Zn3SeS2 (space group Cc) was studied in Boltzmann equation in r2SCAN, where its κL,max/κL,min at 300 K (r2SCAN, BTE) equals 1.16, its smallest principal value of the lattice thermal conductivity tensor at 300 K from the Boltzmann transport equation with r²SCAN equals 16.58 W/m-K, its average frequency-normalised phonon linewidth at 300 K (Boltzmann transport, r2SCAN) equals 1.48 % and its average lattice thermal conductivity at 300 K (r2SCAN) equals 17.89 W/m-K. trigonal NiNaIO6 (space group P312, no. 149) was studied in r2SCAN, where its density equals 4.62 g cm⁻³, its energy relative to competing phases equals -7 meV/atom and its cohesion energy equals 3.51 eV per atom. Within r2SCAN, with independent particles, tetragonal FeTa8 (space group I4/mmm, no. 139) is found to have an Im(ñ) of the film at 193 nm of 3.15, a refractive index n of the film at 193 nm of 1.65 and a thickness for OD 3 at 193 nm of 34 nm. InNaSi2O6 pyroxene was studied in HSE06, where its ΔHf equals -2.5 eV per atom. Zn2GaO2N (space group Cmc21) (temperature: 300, grain: 20) was studied in r2SCAN, where its lattice contribution to the thermal conductivity at 300 K, maximized over direction (Boltzmann equation, r2SCAN functional) equals 41.19 W/m-K, its isotope-pure κph at T = 300 K, averaged over directions (BTE, r2SCAN) equals 38.12 W/m-K, its r2SCAN BTE 4ph share of heat-carrying phonon scattering at T = 300 K equals 8.5 %, its Λ50 at 300 K (phonon BTE, r2SCAN) equals 162.1 nm, its κL along a at 300 K (BTE, r2SCAN) equals 41.19 W/m-K and its κL along b at 300 K (r2SCAN, phonon BTE) equals 25.82 W/m-K. Within r2SCAN, B2 MgLa (space group Pm-3m, no. 221) is found to have a relative spread of the superconducting gap over the Fermi surface (r2SCAN, with any SOC correction) of 38 %, a defect-free London length λL calculated with r2SCAN, including the spin-orbit correction if any of 70 nm, a clean-limit coherence length (r2SCAN, with any SOC correction) of 181 nm, a λep⟨(ħω)²⟩ in r²SCAN, including any correction for spin–orbit coupling of 106 meV² and an Allen-Dynes logarithmic average frequency ωln (r2SCAN, any SOC correction included) of 9.3 meV. Within HSE06, In2Mo3O12 (space group Pbcn) is found to have a computed Eg of 5.5 eV. rhombohedral CuTi4O2 (space group R-3m, no. 166) was studied in r2SCAN, where its ΔHf equals -1.6 eV per atom. triclinic Zr7N8 (space group P-1, no. 2) was studied in r2SCAN, where its net spin moment equals 0.0 μB/atom. Within r2SCAN, the (101) surface of Nb5Ge3 (space group I4/mcm) is found to have a work function Φ of 4.0 eV. Within r2SCAN+rVV10, tetragonal ZnCd2Te2Se (space group I-4m2, no. 119) is found to have a shear modulus of 17 GPa and a Young's modulus of 46 GPa. Nd2IrAg (space group P21/m) was studied in r2SCAN, where its bulk modulus K equals 78 GPa. orthorhombic ZnLa6Si2 (space group Immm, no. 71) was studied in linear response in r2SCAN, where its electron-phonon coupling constant λ equals 0.58. Within r2SCAN, hexagonal SnZrSc (space group P63/mmc, no. 194) is found to have a spin polarization of the current (negative for minority spin) of -8 %, a smallest principal value of the plasma frequency tensor of 2.56 eV, a maximum plasma frequency over all directions of 4.65 eV, a product of bulk resistivity and electron mean free path of 14.2 10⁻¹⁶ Ω m², a best-axis ρλ product of 8.2 10⁻¹⁶ Ω m² and a resistivity scaling figure of merit ρ0 × λ (worst axis) of 22.2 10⁻¹⁶ Ω m². Within r2SCAN, tetragonal MgAg2GeTe4 (space group I-4, no. 82) (temperature: 300) is found to have a lattice contribution to the thermal conductivity at 300 K, maximized over direction (Boltzmann equation, r2SCAN functional) of 1.08 W/m-K, an isotope-pure κph at T = 300 K, averaged over directions (BTE, r2SCAN) of 1.06 W/m-K, a r2SCAN BTE 4ph share of heat-carrying phonon scattering at T = 300 K of 25.5 %, a Λ50 at 300 K (phonon BTE, r2SCAN) of 54.9 nm, a κL along a at 300 K (BTE, r2SCAN) of 1.03 W/m-K and a κL along b at 300 K (r2SCAN, phonon BTE) of 1.03 W/m-K. In4Sb3As (space group I-42m) was studied in r2SCAN+rVV10, where its ΔHf equals -0.2 eV per atom.